Calculations on a sheet of LiCuBr2 (ΔL/L0 = +1% along the in-plane direction orthogonal to a shortest lattice vector, other dimensions clamped) with HSE06+D3(BJ) yield a theoretical smallest direct gap of 4.044 eV.
With LDA, we obtain for Pt3Al (I4/mcm) (remark: doubtful: it includes the strain energy of another functional's geometry) an energy relative to the P4/mbm structure of 2.20 meV/atom.